Calculated properties

Ga$_2$ZnMgBa [I-4m2], -1% strain applied along the [110] axis by GGA-PBEsol => electronic density of states near the Fermi level (within about 0.2 eV) 0.458 states/eV per atom, strain energy E$_s$ 0.459 meV/atom, uniaxial normal stress (compression negative) -0.708 GPa
Ca2InNi2 [Immm] by r²SCAN => electronic density of states near the Fermi level (within about 0.2 eV) 0.696 states/eV per atom
Co$_2$ZrP$_2$ [P-3m1], +3% strain along the [11-20] axis, no transverse cell relaxation by LAK => electronic density of states near the Fermi level (within about 0.2 eV) 0.829 states/eV per atom
BaLaTe2 [R-3m], +1% biaxial strain in the (0001) plane by vdW-DF-cx => electronic density of states near the Fermi level (within about 0.2 eV) 0.495 states/eV per atom, mean Fermi speed 5.323 10⁵ m/s, strain energy E$_s$ 1.171 meV/atom, avg. in-plane stress (+ = tension) 0.473 GPa
Y3PdZn2 [P-3m1] by DFT-LDA => electronic density of states near the Fermi level (within about 0.2 eV) 0.567 states/eV per atom
Si$_5$C$_3$ [R3m], +1% strain applied along the [0001] axis by rMS-RPBEl => electronic density of states near the Fermi level (within about 0.2 eV) 0.161 states/eV per atom
Ag$_5$Pt$_2$ [C2/m] by HSEsol+SOC => electronic density of states near the Fermi level (within about 0.2 eV) 0.231 states/eV per atom
AgZn$_3$ [Cmmm], at the lattice parameters of Cd$_3$Ag by r²SCAN => electronic density of states near the Fermi level (within about 0.2 eV) 0.320 states/eV per atom, mean Fermi speed 10.70 10⁵ m/s
AuBaGe [P-6m2] by LDA (VWN) => electronic density of states near the Fermi level (within about 0.2 eV) 0.866 states/eV per atom, mean Fermi speed 3.363 10⁵ m/s
Ti$_4$BN$_3$ [Pm-3m] by HSE => electronic density of states near the Fermi level (within about 0.2 eV) 0.257 states/eV per atom
WTiTa [Imma], at the lattice parameters of ZrTiW by GGA-PBEsol => electronic density of states near the Fermi level (within about 0.2 eV) 0.996 states/eV per atom, Drude ħω_p (rms average over x, y and z) 3.466 eV, bulk resistivity × MFP, directional mean 12.12 10⁻¹⁶ Ω m²
CuAs [P-3m1] by SCAN => electronic density of states near the Fermi level (within about 0.2 eV) 0.364 states/eV per atom, mean Fermi speed 7.783 10⁵ m/s